DFT results

H/Ge(110) surface, H-covered everywhere but the reaction site, reaction Al(CH3)3(g) → Al(CH3)2* + CH3* (dissociative adsorption) at two bonded surface atoms (bare Ge and bare Ge), 1.36 nm² surface cell by HSE06-D3(BJ)//r2SCAN+rVV10 with a ωB97M-V cluster correction (remark: not checked against measurements) -> ΔE_ads before reaction (negative if bound) -0.77 eV, reaction energy ΔE, separated reactants → product -2.01 eV